We ran LAK on r2SCAN geometries on an O atom (bonded to 2 In and 2 Ga; 3.05 Å from the defect) at an O vacancy (charge 0; the missing O was bonded to 3 In; nearest metals In at 1.7 Å, In at 1.9 Å, In at 2.0 Å, Zn at 3.1 Å and Zn at 3.4 Å) in a-InGaZnO₄ at a low density of 4.75 g/cm³ (remark: such values missed their lab check; a learned potential made the glass; the sign means little, as η is near 1) and found that its electric quadrupole coupling constant C_Q of the O-17 nucleus is 1.84 MHz.